Relaxed structures from a DFT study of Cd on Ga's site next to F on N's site in GaN (P63mc)

They can include metastable forms and reference structures, such as a clean host or a free molecule. Learned potentials proposed many of the starting structures, and made any amorphous part.

A periodic cell (CdFGa77N77, charge -1), relaxed in r2SCAN:
156
Lattice="11.1433 -2.7573 5.1844 -1.5919 -8.2718 10.3687 6.3676 -5.5145 -10.3687" pbc="T T T"
N 7.966 -6.437 -8.414
Ga 6.37 -7.357 -7.784
N 4.75 -4.6 -5.851
N 6.368 -7.352 -5.836
N 9.561 -7.36 -5.833
N 12.734 -7.339 -5.784
Ga 6.373 -9.183 -5.175
Ga 9.547 -9.191 -5.163
Ga 7.965 -6.456 -5.234
Ga 4.773 -6.436 -5.2
Ga 11.143 -6.43 -5.182
N 4.776 -6.45 -3.26
N 7.962 -6.433 -3.261
N 3.159 -3.669 -3.259
N 6.307 -3.663 -3.321
N 6.375 -9.172 -3.223
N 9.545 -9.178 -3.214
N 12.731 -9.193 -3.229
N 15.922 -9.194 -3.222
N 11.134 -6.432 -3.23
Ga 7.97 -4.554 -3.003
Ga 4.784 -10.097 -2.583
Ga 7.958 -10.103 -2.581
Ga 11.142 -10.11 -2.588
Ga 14.321 -10.116 -2.597
Ga 12.726 -7.357 -2.597
Ga 15.909 -7.356 -2.608
Ga 6.367 -7.331 -2.567
Ga 9.547 -7.34 -2.563
Ga 4.742 -4.611 -2.626
F 8.121 -3.63 -1.382
N 4.602 -4.704 -0.731
N 11.135 -4.591 -0.656
N 6.368 -12.868 -0.633
N 4.783 -10.105 -0.633
N 7.954 -10.099 -0.632
N 11.142 -10.106 -0.637
N 14.326 -10.103 -0.645
N 3.159 -7.387 -0.642
N 6.381 -7.329 -0.626
N 9.536 -7.346 -0.625
N 12.72 -7.35 -0.646
N 3.183 -1.842 -0.643
Ga 4.779 -11.943 -0.002
Ga 7.954 -11.933 0.001
Ga 11.148 -11.949 -0.012
Ga 14.334 -11.939 0.002
Ga 6.376 -9.156 -0.003
Ga 9.547 -9.174 -0.002
Ga 12.731 -9.188 -0.003
Ga 4.755 -6.457 -0.009
Ga 11.122 -6.435 -0.001
Ga 14.306 -6.43 -0.015
Ga 7.98 -6.245 0.05
Ga 3.168 -3.693 -0.013
Ga 1.602 -0.923 -0.001
Cd 6.423 -3.829 0.055
Ga 9.562 -3.704 0.055
N 9.557 -14.713 1.948
N 11.154 -11.948 1.942
N 3.179 -9.192 1.949
N 6.364 -9.185 1.947
N 9.563 -9.193 1.949
N 4.774 -11.948 1.953
N 7.961 -11.944 1.956
N 14.333 -11.948 1.954
N 12.737 -9.19 1.951
N 7.962 -6.464 2.04
N 1.591 -6.433 1.952
N 4.77 -6.438 1.958
N 11.136 -6.431 1.955
N 3.186 -3.686 1.951
N 9.555 -3.673 2.003
N 6.375 -3.689 2.22
Ga 6.369 -12.868 2.578
Ga 9.567 -12.877 2.559
Ga 12.741 -12.871 2.585
Ga 4.777 -10.099 2.572
Ga 7.962 -10.091 2.567
Ga 11.147 -10.114 2.587
Ga 14.329 -10.111 2.593
Ga 3.184 -7.352 2.591
Ga 6.363 -7.352 2.609
Ga 9.551 -7.363 2.611
Ga 12.728 -7.35 2.593
Ga 1.595 -4.595 2.595
Ga 4.767 -4.608 2.639
Ga 11.151 -4.601 2.609
Ga 3.199 -1.849 2.578
Ga 6.374 -1.838 2.623
Ga 7.97 -4.624 2.662
N 6.367 -12.86 4.543
N 9.579 -12.88 4.503
N 12.736 -12.877 4.541
N 1.583 -10.105 4.538
N 4.77 -10.089 4.52
N 7.964 -10.083 4.51
N 11.139 -10.116 4.543
N 3.18 -7.351 4.545
N 12.699 -7.356 4.544
N 14.328 -15.622 4.56
N 6.355 -7.357 4.568
N 9.551 -7.361 4.567
N 1.592 -4.59 4.551
N 4.753 -4.612 4.596
N 7.98 -4.61 4.615
N 11.149 -4.596 4.559
Ga 4.729 -11.925 5.111
Ga 8.011 -11.922 5.078
Ga 12.732 -14.705 5.192
Ga 11.152 -11.952 5.175
Ga 14.322 -11.962 5.18
Ga 3.175 -9.185 5.181
Ga 6.37 -9.195 5.187
Ga 9.555 -9.193 5.194
Ga 12.733 -9.193 5.178
Ga 7.957 -6.45 5.204
Ga 1.597 -6.429 5.19
Ga 4.769 -6.445 5.211
Ga 11.132 -6.438 5.195
Ga 6.366 -3.681 5.174
Ga 9.56 -3.676 5.199
N 8.038 -11.928 6.997
N 12.729 -14.703 7.142
N 11.151 -11.947 7.131
N 3.174 -9.186 7.124
N 6.384 -9.21 7.133
N 9.555 -9.194 7.147
N 1.592 -6.426 7.143
N 11.143 -6.436 7.146
N 4.775 -6.444 7.16
N 7.96 -6.446 7.156
Ga 9.555 -12.864 7.752
Ga 12.735 -12.866 7.774
Ga 1.593 -10.112 7.772
Ga 4.774 -10.106 7.788
Ga 7.968 -10.133 7.799
Ga 11.146 -10.109 7.779
Ga 0.004 -7.35 7.783
Ga 3.179 -7.357 7.79
Ga 6.371 -7.372 7.79
Ga 9.554 -7.358 7.789
N 11.154 -10.103 9.734
N 4.771 -9.971 9.689
N 3.165 -7.326 9.738
N 6.388 -7.335 9.737
N 9.565 -7.338 9.741
N 8.014 -10.094 9.772
Ga 11.139 -11.941 10.367
Ga 3.195 -9.184 10.358
Ga 6.371 -9.19 10.362
Ga 9.57 -9.173 10.389
N 11.139 -11.945 12.321
N 6.37 -9.192 12.329
N 9.562 -9.179 12.342
Ga 7.96 -10.098 12.972
